r2SCAN-D4//ωB97X-D3(BJ) gives the reactant complex of the gas-phase protolysis Sc(NH2)2Cl + NH3 → Sc(NH2)3 + HCl (singlet) (remark: not checked against measurements) an enthalpy relative to the separated reactants at 298 K of -114.8 kJ/mol.
PW6B95-D3(BJ)//ωB97X-D3(BJ) predicts that the reactant complex of the gas-phase abstraction Ru(EtCp)(dmpd) + F → Ru(cyclo[C(CH2CH2)CHCHCHCH])(dmpd) + HF (doublet; dmpd: 2,4-dimethylpentadienyl) (remark: not checked against measurements) has an enthalpy relative to the separated reactants at 298 K of -242.3 kJ/mol.
ωB97M-V//ωB97X-D3(BJ) gives the reactant complex of the gas-phase addition W((CH3)3CN)2(N(CH3)2)2 + CH3OH → W((CH3)3CNH)((CH3)3CN)(N(CH3)2)2(CH3O) (in the singlet electronic state) (remark: not checked against measurements) an enthalpy relative to the separated reactants at 298 K of -27.7 kJ/mol.
PBE0-D3(BJ)//ωB97X-D3(BJ) gives the reactant complex of the gas-phase abstraction Ga(C2H5)3 + F → Ga(CH3CH)(C2H5)2 + HF (doublet) (remark: not checked against measurements) an enthalpy relative to the separated reactants at 298 K of -306.9 kJ/mol.
ωB97M-V//ωB97X-D3(BJ) predicts that the post-reaction complex for the gas-phase ligand metathesis MoF$_5$ + BCl$_3$ → MoClF$_4$ + BCl$_2$F (spin doublet) (remark: not checked against measurements) has an enthalpy relative to the separated reactants at 298 K of -70.8 kJ/mol.
PBE0-D3(BJ)//ωB97X-D3(BJ) gives an intermediate of the gas-phase ligand exchange Rh(EtCp)(cod) + AlH3 → RhH(cod) + AlH2(EtCp) (singlet, with both the old and the new bonds; cod: 1,5-cyclooctadiene) (remark: not checked against measurements) an enthalpy relative to the separated reactants at 298 K of -66.1 kJ/mol.
PW6B95-D3(BJ)//ωB97X-D3(BJ) predicts that the reactant complex of the gas-phase ligand exchange Rh(EtCp)(chd) + AlH3 → RhH(chd) + AlH2(EtCp) (singlet; chd: 1,3-cyclohexadiene) (remark: not checked against measurements) has an enthalpy relative to the separated reactants at 298 K of -58.1 kJ/mol.
PBE0-D3(BJ)//ωB97X-D3(BJ) gives the product complex of the gas-phase abstraction Ru(EtCp)2 + F → Ru(cyclo[C(CHCH3)CHCHCHCH])(EtCp) + HF (spin doublet) (remark: not checked against measurements) an enthalpy relative to the separated reactants at 298 K of -220.2 kJ/mol.
PW6B95-D3(BJ)//ωB97X-D3(BJ) predicts that the pre-reaction complex of the gas-phase protolysis MoCl$_4$ + CH$_3$SH → Mo(CH$_3$S)Cl$_3$ + HCl (triplet electronic state) (remark: not checked against measurements) has an enthalpy relative to the separated reactants at 298 K of -70.7 kJ/mol.
ωB97M-V//ωB97X-D3(BJ) gives the pre-reaction complex for the gas-phase abstraction reaction Zn(C$_2$H$_5$)$_2$ + CH$_3$ → Zn(C$_2$H$_4$)(C$_2$H$_5$) + CH$_4$ (spin doublet) (remark: not checked against measurements) an enthalpy relative to the separated reactants at 298 K of -11.9 kJ/mol.
ωB97M-V//ωB97X-D3(BJ) predicts that the reactant complex of the gas-phase reaction HfCp2Cl2 + Si(OSiH3)3 → HfCp2Cl + SiCl(OSiH3)3 (doublet; second reactant: a molecular model of an E′ centre, which is a threefold Si with an unpaired electron; surface modeled: silica) (remark: not checked against measurements; strong spin-orbit coupling is left out) has an enthalpy relative to the separated reactants at 298 K of -34.0 kJ/mol.
PBE0-D3(BJ)//ωB97X-D3(BJ) predicts that the reactant complex of the gas-phase abstraction RuF5 + GeH3 → RuF4 + GeH3F (quintet) (remark: not checked against measurements) has an enthalpy relative to the separated reactants at 298 K of -73.8 kJ/mol.
PBE0-D3(BJ)//ωB97X-D3(BJ) predicts that the reactant complex of the gas-phase ligand exchange NbH3Cp2 + AlCl3 → NbH3CpCl + AlCpCl2 (in the singlet electronic state) (remark: not checked against measurements) has an enthalpy relative to the separated reactants at 298 K of -136.3 kJ/mol.
r2SCAN-D4//ωB97X-D3(BJ) gives the pre-reaction complex of the gas-phase protolysis AlF$_3$ + CH$_3$SH → Al(CH$_3$S)F$_2$ + HF (in the singlet electronic state) (remark: not checked against measurements) an enthalpy relative to the separated reactants at 298 K of -111.4 kJ/mol.
PBE0-D3(BJ)//ωB97X-D3(BJ) predicts that the reactant complex of the gas-phase abstraction Cu(hfac)(vtms) + CH3 → Cu(Si(CH2)(CH3)2(CHCH2))(hfac) + CH4 (doublet; hfac: hexafluoroacetylacetonate, vtms: vinyltrimethylsilane, SiC5H12) (remark: not checked against measurements) has an enthalpy relative to the separated reactants at 298 K of -22.5 kJ/mol.
PW6B95-D3(BJ)//ωB97X-D3(BJ) predicts that the reactant complex of the gas-phase protolysis Hf(N(CH3)2)3Cp + HCOOH → Hf(N(CH3)2)3(HCOO) + CpH (singlet) (remark: not checked against measurements) has an enthalpy relative to the separated reactants at 298 K of -50.4 kJ/mol.